Crystal & Space group & Case & Functional & Remark & Result \\
\hline
baddeleyite-type HfO2 & - & defect pair of La substituting for Hf and Cu in an interstitial position (La(Hf)–Cu(i)), charge -1, spin 1/2, about C1 symmetry, nucleus: Cu with 3 O at 1.94 to 2.23 Å and 4 Hf at 2.59 to 2.77 Å, part of the defect and with the most spin & DD-PBE0 on HSE06 geometries & this charge is never the stable one & net spin within the atom's Voronoi cell 0.268 electrons \\
monoclinic ZrO2 & P21/c & Ga on Zr's site next to Hf on Zr's site, charge 0, spin 1/2, about C1 symmetry, nucleus: Hf with 7 O at 2.04 to 2.27 Å, part of the defect, 5.76 Å from the atom with the most spin & DD-PBE0 on HSE06 geometries & a lower, rearranged state exists & net spin within the atom's Voronoi cell 0.000 electrons \\
diamond-cubic Ge & Fd-3m & Cr on Ge's site, at the measured lattice, charge 0, spin 1, about Td symmetry, nucleus: Ge with 4 Ge at 2.45 Å, 6.21 Å from the atom with the most spin, mean of 12 alike & r2SCAN on HSE06 geometries & may be spin-contaminated & net spin within the atom's Voronoi cell -0.015 electrons \\
GaP & - & defect pair of O substituting for P and a Ga-site vacancy (O(P)–V(Ga)), charge -1, spin 1/2, about C1 symmetry, nucleus: P with 4 Ga at 2.36 to 2.41 Å, 7.44 Å from the atom with the most spin & HSE & - & net spin within the atom's Voronoi cell 0.032 electrons; integrated s spin density inside the atomic PAW sphere 0.002 electrons; p contribution to the site's PAW-sphere spin magnetisation 0.019 electrons \\
Si & - & defect pair of substitutional In and substitutional Te (In(Si)–Te(Si)), charge 0, spin 1/2, about C3v symmetry, nucleus: Te with 3 Si at 2.60 to 2.61 Å and 1 In at 2.85 Å, part of the defect, 2.6 Å from the atom with the most spin & DD-PBE0 on HSE06 geometries & the cell is far too small for this state & net spin within the atom's Voronoi cell 0.026 electrons \\
ordered Hf0.5Zr0.5O2 & Pc, No. 7 & defect pair of C substituting for O and Sc substituting for Hf (C(O)–Sc(Hf)), polar orthorhombic phase, Hf and Zr in alternate (001) planes, charge +2, spin 1/2, on the O site with 1 Hf and 2 Zr at a mean 2.11 Å, about C1 symmetry, nucleus: Zr with 7 O at 2.09 to 2.26 Å, 3.21 Å from the atom with the most spin & PBEsol on HSE06 geometries & - & net spin within the atom's Voronoi cell 0.011 electrons \\
4H-SiC & P6_3mc, No. 186 & defect pair of Ga substituting for Si and H in an interstitial position (Ga(Si)–H(i)), 4H polytype, charge -1, spin 1/2, on the quasi-cubic site of Si, about Cs symmetry, nucleus: Si with 4 C at 1.88 to 1.89 Å, 3.97 Å from the atom with the most spin & PBEsol on HSE06 geometries & this charge is never the stable one & net spin within the atom's Voronoi cell 0.017 electrons \\
rutile SnO2 & P4_2/mnm, No. 136 & W substituting for Sn (W(Sn)), charge +1, spin 1/2, about D2h symmetry, nucleus: Sn with 6 O at 2.06 to 2.11 Å, 3.73 Å from the atom with the most spin, mean of 4 alike & HSE & sensitive to the k-mesh & net spin within the atom's Voronoi cell 0.005 electrons; integrated s spin density inside the atomic PAW sphere 0.004 electrons; p contribution to the site's PAW-sphere spin magnetisation 0.002 electrons; integrated d spin density inside the atomic PAW sphere 0.001 electrons \\